First-principles data

| formula | system | functional | remark | work function Φ of the adsorbate/substrate system [eV] |
|---|---|---|---|---|
| Ru(0001)-(2×2) with 0.25 ML of O in hcp sites | intact adsorbed Si2Cl6, surface concentration Γ = 0.99 nm⁻² | r2SCAN on r2SCAN+rVV10 geometries | at best metastable, as a reacted form is lower | 5.62 |
| Mo(110) slab with a p(2×1) array of O adatoms in threefold-coordinated hollows (½ monolayer) | adsorbed product of the step WF6 → WF5* + F*, surface concentration Γ = 0.89 nm⁻² | r2SCAN on r2SCAN+rVV10 geometries | the product may have lower forms | 6.04 |